Task: estimate the r2SCAN+rVV10 with HSE06 band edges result for a KF(100) [Fm-3m]/Li2PdO2(001) [Immm] heterostructure, fit 2.
Answer: band offset VBM(KF) − VBM(Li2PdO2) -4.53 eV and band offset CBM(KF) − CBM(Li2PdO2) 0.628 eV

Task: estimate the r2SCAN+rVV10 with HSE06 band edges result for a SrNiF6(11-20) [R-3m]/TeO2(101) [P41212] heterostructure.
Answer: band offset VBM(SrNiF6) − VBM(TeO2) -1.69 eV and band offset CBM(SrNiF6) − CBM(TeO2) -1.98 eV

Task: estimate the r2SCAN+rVV10 with HSE06 band edges result for F-43m BeSe(100) on P63mc CdSe(11-20).
Answer: band offset VBM(BeSe) − VBM(CdSe) -0.0568 eV and band offset CBM(BeSe) − CBM(CdSe) 1.82 eV

Task: estimate the r2SCAN+rVV10 with HSE06 band edges result for a MgGeO3(110) [C2/c]/In2Ge2O7(010) [C2/m] heterostructure.
Answer: band offset VBM(MgGeO3) − VBM(In2Ge2O7) -0.249 eV and band offset CBM(MgGeO3) − CBM(In2Ge2O7) 0.459 eV

Q: What does r2SCAN+rVV10 with HSE06 band edges give for a ZnSe(110) [F-43m]/CaSnO3(001) [Pnma] heterostructure?
A: The band offset VBM(ZnSe) − VBM(CaSnO3) is 2.09 eV and the band offset CBM(ZnSe) − CBM(CaSnO3) is 0.222 eV.

Q: What does r2SCAN+rVV10 with HSE06 band edges give for a Sr2Si(100) [Pnma]/YFeO3(110) [Pnma] heterostructure?
A: The band offset VBM(Sr2Si) − VBM(YFeO3) is 2.36 eV and the band offset CBM(Sr2Si) − CBM(YFeO3) is -0.482 eV.

Q: What does r2SCAN+rVV10 with HSE06 band edges give for an InSb(100) [F-43m]/ScN(100) [Fm-3m] heterostructure?
A: The band offset VBM(InSb) − VBM(ScN) is 0.957 eV and the band offset CBM(InSb) − CBM(ScN) is 0.123 eV.

Task: estimate the r2SCAN+rVV10 with HSE06 band edges result for an YScO3(110) [Pnma]/GaN(10-10) [P63mc] heterostructure.
Answer: band offset VBM(YScO3) − VBM(GaN) -1.20 eV and band offset CBM(YScO3) − CBM(GaN) 1.90 eV

Q: What does r2SCAN+rVV10 with HSE06 band edges give for a CaF2(110) [Fm-3m]/Y2O3(110) [Ia-3] heterostructure?
A: The band offset VBM(CaF2) − VBM(Y2O3) is -2.95 eV and the band offset CBM(CaF2) − CBM(Y2O3) is 0.865 eV.

Q: What does r2SCAN+rVV10 with HSE06 band edges give for a RbF(100) [Fm-3m]/NaInSe2(10-14) [R-3m] heterostructure?
A: The band offset VBM(RbF) − VBM(NaInSe2) is -3.48 eV and the band offset CBM(RbF) − CBM(NaInSe2) is 2.48 eV.

Q: What does r2SCAN+rVV10 with HSE06 band edges give for a KBr(100) [Fm-3m]/MnF2(100) [P42/mnm] heterostructure, fit 2?
A: The band offset VBM(KBr) − VBM(MnF2) is -0.121 eV and the band offset CBM(KBr) − CBM(MnF2) is 0.578 eV.

Q: What does r2SCAN+rVV10 with HSE06 band edges give for a MgF2(110) [P42/mnm]/BN(0001) [P63/mmc] heterostructure?
A: The band offset VBM(MgF2) − VBM(BN) is -4.90 eV and the band offset CBM(MgF2) − CBM(BN) is -0.788 eV.

Task: estimate the r2SCAN+rVV10 with HSE06 band edges result for a LiF(100) [Fm-3m]/CaSnO3(010) [Pnma] heterostructure.
Answer: band offset VBM(LiF) − VBM(CaSnO3) -2.95 eV and band offset CBM(LiF) − CBM(CaSnO3) 4.69 eV

Q: What does r2SCAN+rVV10 with HSE06 band edges give for a CdZnTe2(100) [P-4m2] [zincblende (110)]/ZnSe(110) [F-43m] heterostructure?
A: The band offset VBM(CdZnTe2) − VBM(ZnSe) is 0.636 eV and the band offset CBM(CdZnTe2) − CBM(ZnSe) is -0.176 eV.

Task: estimate the r2SCAN+rVV10 with HSE06 band edges result for a KCl(100) [Fm-3m]/Cu2HgSiTe4(001) [I-42m] heterostructure.
Answer: band offset VBM(KCl) − VBM(Cu2HgSiTe4) -3.32 eV and band offset CBM(KCl) − CBM(Cu2HgSiTe4) 2.58 eV

Q: What does r2SCAN+rVV10 with HSE06 band edges give for a MgF2(100) [P42/mnm]/KCl(110) [Fm-3m] heterostructure, fit 3?
A: The band offset VBM(MgF2) − VBM(KCl) is -2.86 eV and the band offset CBM(MgF2) − CBM(KCl) is 0.182 eV.

Task: estimate the r2SCAN+rVV10 with HSE06 band edges result for a La2O3(0001) [P-3m1]/La2O2Se(0001) [P-3m1] heterostructure.
Answer: band offset VBM(La2O3) − VBM(La2O2Se) -1.49 eV and band offset CBM(La2O3) − CBM(La2O2Se) 0.522 eV

Q: What does r2SCAN+rVV10 with HSE06 band edges give for a KMgF3(100) [Pm-3m]/BaHfN2(001) [P4/nmm] heterostructure?
A: The band offset VBM(KMgF3) − VBM(BaHfN2) is -5.46 eV and the band offset CBM(KMgF3) − CBM(BaHfN2) is 2.20 eV.

Task: estimate the r2SCAN+rVV10 with HSE06 band edges result for Pnma SrCO3(001) on Fd-3m ZnGa2O4(111).
Answer: band offset VBM(SrCO3) − VBM(ZnGa2O4) -0.978 eV and band offset CBM(SrCO3) − CBM(ZnGa2O4) 1.01 eV

Q: What does r2SCAN+rVV10 with HSE06 band edges give for a LiCl(100) [Fm-3m]/RbLuSe2(0001) [R-3m] heterostructure?
A: The band offset VBM(LiCl) − VBM(RbLuSe2) is -6.05 eV and the band offset CBM(LiCl) − CBM(RbLuSe2) is -0.810 eV.

Task: estimate the r2SCAN+rVV10 with HSE06 band edges result for a KCl(110) [Fm-3m]/RbSmSe2(10-14) [R-3m] heterostructure, fit 2 (remark: 4f levels left out).
Answer: band offset VBM(KCl) − VBM(RbSmSe2) -3.19 eV and band offset CBM(KCl) − CBM(RbSmSe2) 0.896 eV

Task: estimate the r2SCAN+rVV10 with HSE06 band edges result for a MoS2(0001) [P63/mmc]/BN(0001) [P63/mmc] heterostructure.
Answer: band offset VBM(MoS2) − VBM(BN) 0.891 eV and band offset CBM(MoS2) − CBM(BN) -3.18 eV

Task: estimate the r2SCAN+rVV10 with HSE06 band edges result for F-43m BeTe(110) on I-42d CuInS2(110).
Answer: band offset VBM(BeTe) − VBM(CuInS2) 0.527 eV and band offset CBM(BeTe) − CBM(CuInS2) 1.72 eV

Q: What does r2SCAN+rVV10 with HSE06 band edges give for a NaCl(100) [Fm-3m]/ThOSe(001) [P4/nmm] heterostructure, fit 2?
A: The band offset VBM(NaCl) − VBM(ThOSe) is -1.41 eV and the band offset CBM(NaCl) − CBM(ThOSe) is 3.97 eV.

Task: estimate the r2SCAN+rVV10 with HSE06 band edges result for a CaF2(111) [Fm-3m]/TiS3(001) [P21/m] heterostructure, fit 2.
Answer: band offset VBM(CaF2) − VBM(TiS3) -3.50 eV and band offset CBM(CaF2) − CBM(TiS3) 4.90 eV

Task: estimate the r2SCAN+rVV10 with HSE06 band edges result for Cmc21 Si2N2O(010) on P63/mmc BN(0001).
Answer: band offset VBM(Si2N2O) − VBM(BN) -0.839 eV and band offset CBM(Si2N2O) − CBM(BN) 0.295 eV

Task: estimate the r2SCAN+rVV10 with HSE06 band edges result for a RbCaF3(100) [Pm-3m]/SrTiO3(100) [Pm-3m] heterostructure.
Answer: band offset VBM(RbCaF3) − VBM(SrTiO3) -2.72 eV and band offset CBM(RbCaF3) − CBM(SrTiO3) 2.67 eV

Q: What does r2SCAN+rVV10 with HSE06 band edges give for a BN(0001) [P63/mmc]/PdP2O6(210) [Pmna] heterostructure?
A: The band offset VBM(BN) − VBM(PdP2O6) is 1.43 eV and the band offset CBM(BN) − CBM(PdP2O6) is 3.00 eV.

Task: estimate the r2SCAN+rVV10 with HSE06 band edges result for a NiF2(100) [P42/mnm]/MnF2(101) [P42/mnm] heterostructure.
Answer: band offset VBM(NiF2) − VBM(MnF2) -1.38 eV and band offset CBM(NiF2) − CBM(MnF2) -0.207 eV

Q: What does r2SCAN+rVV10 with HSE06 band edges give for a LiBr(110) [Fm-3m]/BaAgSb(0001) [P63/mmc] heterostructure?
A: The band offset VBM(LiBr) − VBM(BaAgSb) is -5.84 eV and the band offset CBM(LiBr) − CBM(BaAgSb) is -0.0644 eV.

Task: estimate the r2SCAN+rVV10 with HSE06 band edges result for a SrCl2(111) [Fm-3m]/GeO2(10-10) [P3121] heterostructure.
Answer: band offset VBM(SrCl2) − VBM(GeO2) 1.13 eV and band offset CBM(SrCl2) − CBM(GeO2) 2.35 eV

Task: estimate the r2SCAN+rVV10 with HSE06 band edges result for a K2Se(111) [Fm-3m]/BaS(100) [Fm-3m] heterostructure.
Answer: band offset VBM(K2Se) − VBM(BaS) 0.269 eV and band offset CBM(K2Se) − CBM(BaS) 0.165 eV